alpha-cristobalite SiO<sub>2</sub> (101) surface carrying 4.9 × 10¹⁴ single silanols/cm², loss peak (mostly the O-H stretch of OH bonded to Si) in the infrared difference spectrum (after less before, reacting groups only, field normal to the surface, 20 cm-1 line width) of the step O-H* + HfBr4 → O-HfBr3* + HBr, simulation cell of 1.6 nm² by r²SCAN+rVV10 (remark: such values missed their lab check in r2SCAN+rVV10; the product may have lower forms) -> band position (harmonic approximation) 3779 1/cm
H-saturated Si(100)-2×1 (two H per dimer, one on each Si), band of the rock of CH3 bonded to Si (mixed with the antisymmetric Si-C stretch of CH3 bonded to Si; the 2nd highest in wavenumber of 3 such; 2 modes per cell) at the reacting site after the step Si-H* + SiMe3(NMe2) → Si-SiMe3* + HNMe2, simulation cell of 1.2 nm² by DFT-PBEsol (remark: the product may have lower forms) -> intensity-weighted average harmonic wavenumber 723 1/cm
NH<sub>2</sub>/NH-terminated β-Si<sub>3</sub>N<sub>4</sub>(0001) (6.0 NH<sub>2</sub> nm⁻², 6.0 NH nm⁻²), band of the bend of CH bonded to two C and Hf (the 4th highest in wavenumber of 5 such; 2 modes per cell) at the reacting site after the step N-H* + HfCp(NMe2)3 → N-Hf(C5H5)(NMe2)2* + HNMe2, simulation cell of 1.5 nm² by rev-vdW-DF2 (remark: such values missed their lab check in r2SCAN+rVV10; the product may have lower forms) -> intensity-weighted average harmonic wavenumber 891 1/cm
m-hafnium oxide, N in an interstitial position neighboring F on the O site, charge 0, at a 3-fold site of O, C1 symmetry, local vibrational mode: the only one, mainly a stretch of O-N by DFT (r2SCAN) (remark: its lab check passed, but had no case like this) -> harmonic wavenumber ν̃ 882 1/cm, harmonic vibrational frequency with the defect's ¹⁴N replaced by ¹⁵N 865 1/cm, harmonic vibrational frequency with ¹⁸O substituted for ¹⁶O at an O site 1.50 Å from the defect N atom 867 1/cm